[PW91] spinel Si3N4, pressure: 1.5 GPa (remark: doubtful: it includes the strain energy of another functional's geometry): enthalpy relative to the P31c structure = 71.52 meV/atom